First-principles data

Calculations on slip by 1/2[1-11] on the (110) plane in MoSi2 (molybdenum silicide) [I4/mmm] (interplanar spacing 2.26 Å at the slip plane) with PBEsol on r2SCAN geometries (remark: not checked against measurements) yield a γ_us (normal and lateral relaxation) of 2074 mJ/m².
With RPBE on r2SCAN geometries, we obtain for slip by 1/3[2-1-10] on (01-10) in VSi2 [P6222] (between atomic planes 0.64 Å apart) (remark: not checked against measurements) an unstable SFE with out-of-plane relaxation only of 2673 mJ/m².
Calculations on slip by 1/2[1-10] on the (111) plane in intermetallic TiAl [P4/mmm] with LDA on r2SCAN geometries (remark: not checked against measurements) yield an unstable SFE with out-of-plane relaxation only of 954 mJ/m².
With PBEsol on r2SCAN geometries, we obtain for slip by 1/3[-1-123] on the (11-22) plane in ZnS (zinc sulfide) [P6_3mc] (interplanar spacing 1.22 Å at the slip plane) (remark: not checked against measurements) a γ_us (normal and lateral relaxation) of 1205 mJ/m².
With PBEsol on r2SCAN geometries, we obtain for slip by 1/2[110] on the (001) plane in ZnSe (zinc selenide) [F-43m] (interplanar spacing 1.42 Å at the slip plane) (remark: not checked against measurements) an unstable SFE with out-of-plane relaxation only of 1610 mJ/m².
With RPBE on r2SCAN geometries, we obtain for slip by 1/2[1-10] on the (111) plane in intermetallic Al3Sc [Pm-3m] (slip between atomic layers 2.29 Å apart, 3% compression along the plane normal, energies as enthalpies at fixed normal stress) (remark: not checked against measurements) an unstable SFE with out-of-plane relaxation only of 1093 mJ/m² and a generalized stacking fault energy (GSFE) at the end of the slip path, relaxed only normal to the fault plane of 626 mJ/m².
Calculations on slip by 1/6[11-2] on the (111) plane in Ag [Fm-3m] (2% biaxial compressive strain in the plane) with LDA on r2SCAN geometries (remark: not checked against measurements) yield an unstable SFE with out-of-plane relaxation only of 113 mJ/m² and a generalized stacking fault energy (GSFE) at the end of the slip path, relaxed only normal to the fault plane of 23.0 mJ/m².
With HSE06 on r2SCAN geometries, we obtain for slip by 1/2[1-10] on (111) in AlSb [F-43m] (in the shuffle set, under 2% tensile biaxial strain in the plane) (remark: not checked against measurements) a γ_us (normal and lateral relaxation) of 986 mJ/m².
With r²SCAN, we obtain for [001](110) slip in intermetallic IrAl [Pm-3m] (2% biaxial compressive strain in the plane) (remark: not checked against measurements; the true top may lie between two points) a γ_us (normal and lateral relaxation) of 778 mJ/m² and a u_max/u_slip on the γ-line, relaxed both normal to the plane and sideways of 0.27.
Calculations on slip by 1/2[110] on the (001) plane in Si [Fd-3m] (interplanar spacing 1.36 Å at the slip plane) with PBEsol on r2SCAN geometries (remark: not checked against measurements) yield an unstable SFE with out-of-plane relaxation only of 2453 mJ/m².
Calculations on slip by 1/3[-12-10] on the (10-10) plane in Ru [P6_3/mmc] with LDA on r2SCAN geometries (remark: not checked against measurements) yield a γ_us (normal and lateral relaxation) of 1272 mJ/m².
With r²SCAN, we obtain for slip by 1/2[1-10] on (111) in InAs [F-43m] (in the shuffle set, under 2% tensile biaxial strain in the plane) (remark: not checked against measurements) a γ_us (normal and lateral relaxation) of 819 mJ/m² and a u_max/u_slip on the γ-line, relaxed both normal to the plane and sideways of 0.5.
With PBEsol on r2SCAN geometries, we obtain for slip by 1/2[1-10] on the (111) plane in CdS (cadmium sulfide) [F-43m] (slip between the closely spaced atomic planes (glide set)) (remark: not checked against measurements) a γ_us (normal and lateral relaxation) of 631 mJ/m².
With HSE06 on r2SCAN geometries, we obtain for slip by 1/3[1-100] on (0001) in SiC [P63mc] (6H polytype, in the glide set, with 2×10²⁰ free holes per cm³) (remark: not checked against measurements) an unstable SFE with out-of-plane relaxation only of 2963 mJ/m² and a generalized stacking fault energy (GSFE) at the end of the slip path, relaxed only normal to the fault plane of 1.8 mJ/m².
Calculations on slip by 1/3[1-100] on the (0001) plane in Hf [P6_3/mmc] (ε_xx = ε_yy = +2%, with x and y in the plane) with PBEsol on r2SCAN geometries (remark: not checked against measurements) yield an unstable SFE with out-of-plane relaxation only of 468 mJ/m² and a generalized stacking fault energy (GSFE) at the end of the slip path, relaxed only normal to the fault plane of 346 mJ/m².
Calculations on slip by 1/2[1-10] on (111) in BeTe [F-43m] (in the shuffle set) with LDA on r2SCAN geometries (remark: not checked against measurements) yield an unstable SFE with out-of-plane relaxation only of 1170 mJ/m².
With LDA on r2SCAN geometries, we obtain for slip by 1/2[1-10] on the (111) plane in GaAs (gallium arsenide) [F-43m] (shuffle-type slip, interplanar direction extended by 3%, energy counted with the work against the fixed normal stress) (remark: not checked against measurements) a γ_us (normal and lateral relaxation) of 1110 mJ/m².
Calculations on slip by 1/6[11-2] on the (111) plane in GaSb (gallium antimonide) [F-43m] (glide set, p = 2×10²⁰ cm⁻³) with LDA on r2SCAN geometries (remark: not checked against measurements) yield an unstable SFE with out-of-plane relaxation only of 1075 mJ/m² and a generalized stacking fault energy (GSFE) at the end of the slip path, relaxed only normal to the fault plane of 45.2 mJ/m².
With LDA on r2SCAN geometries, we obtain for slip by 1/3[-12-10] on the (10-10) plane in GaN (gallium nitride) [P6_3mc] (interplanar spacing at the slip plane 1.83 Å, 2% biaxial compressive strain in the slip plane) (remark: not checked against measurements) an unstable SFE with out-of-plane relaxation only of 2313 mJ/m².
Calculations on slip by 1/6[11-2] on the (111) plane in As1 B1 [F-43m] (glide set, 3% normal extension of the slip plane, enthalpy-type fault energy at the fixed normal stress this strain produces) with HSE06 on r2SCAN geometries (remark: not checked against measurements) yield an unstable SFE with out-of-plane relaxation only of 2442 mJ/m² and a generalized stacking fault energy (GSFE) at the end of the slip path, relaxed only normal to the fault plane of 13.6 mJ/m².
Calculations on slip by 1/3[-12-10] on the (10-10) plane in BeO (beryllium oxide) [P6_3mc] (slip plane in the smaller of the interplanar spacings, 0.78 Å) with PBEsol on r2SCAN geometries (remark: not checked against measurements) yield a γ_us (normal and lateral relaxation) of 2384 mJ/m².
Calculations on slip by 1/6[11-2] on the (111) plane in B1 N1 [F-43m] (glide set, 3% normal extension of the slip plane, enthalpy-type fault energy at the fixed normal stress this strain produces) with HSE06 on r2SCAN geometries (remark: not checked against measurements) yield an unstable SFE with out-of-plane relaxation only of 3520 mJ/m² and a generalized stacking fault energy (GSFE) at the end of the slip path, relaxed only normal to the fault plane of 113 mJ/m².
Calculations on slip by 1/2[1-10] on the (110) plane in intermetallic PtAl2 [Fm-3m] (interplanar spacing 2.09 Å at the slip plane) with PBEsol on r2SCAN geometries (remark: not checked against measurements) yield an unstable SFE with out-of-plane relaxation only of 1380 mJ/m².
Calculations on slip by 1/3[-12-10] on the (10-10) plane in InN (indium nitride) [P6_3mc] (interplanar spacing 2.05 Å at the slip plane, free-hole concentration 10×10²⁰ cm⁻³) with PBEsol on r2SCAN geometries (remark: not checked against measurements) yield an unstable SFE with out-of-plane relaxation only of 1396 mJ/m².